At the PBEsol level, AlZn2Sc3Mg3 (P-62m) (constrained to the Mg3Y3Zn2Al lattice) shows a bulk resistivity at room temperature of 57.1 micro-ohm cm.